DFT results

According to DFT (r2SCAN), Ga2TeS2 in I41md has a donor level depth E_C − E_D (hydrogenic model) of 95.7 meV, a hydrogenic donor radius of 9.1 Å and a static relative permittivity ε_r screening a point charge of 8.4.

At the DFT (r2SCAN) level, wurtz-stannite SnCdLi2S4 shows a donor level depth E_C − E_D (hydrogenic model) of 82.2 meV, a hydrogenic donor radius of 11.8 Å and a static relative permittivity ε_r screening a point charge of 7.5.

At the DFT (r2SCAN) level, ThOSe in P4/nmm shows a donor level depth E_C − E_D (hydrogenic model) of 14.8 meV, a hydrogenic donor radius of 19.5 Å and a static relative permittivity ε_r screening a point charge of 24.7.

According to DFT (r2SCAN), forsterite (Mg2SiO4) in No. 62 has a donor level depth E_C − E_D (hydrogenic model) of 172.4 meV, a hydrogenic donor radius of 6.3 Å and a static relative permittivity ε_r screening a point charge of 6.8.

At the r²SCAN+rVV10 level, tetragonal ordered Mg0.4Hg0.2Zn0.4Se in No. 119 shows a donor level depth E_C − E_D (hydrogenic model) of 20.7 meV, a hydrogenic donor radius of 33.4 Å and a static relative permittivity ε_r screening a point charge of 10.5.

At the r²SCAN+rVV10 level, orthorhombic TiBa2S4 in No. 62 shows a donor level depth E_C − E_D (hydrogenic model) of 99.3 meV, a hydrogenic donor radius of 5.42 Å and a static relative permittivity ε_r screening a point charge of 14.8.

According to DFT (r2SCAN), tetragonal AlMg2AgS4 in No. 121 has a donor level depth E_C − E_D (hydrogenic model) of 85.6 meV, a hydrogenic donor radius of 12.3 Å and a static relative permittivity ε_r screening a point charge of 6.9.

According to r²SCAN+rVV10, trigonal Ga2Mg2S5 in No. 164 has a donor level depth E_C − E_D (hydrogenic model) of 44.5 meV, a hydrogenic donor radius of 17.3 Å and a static relative permittivity ε_r screening a point charge of 9.4.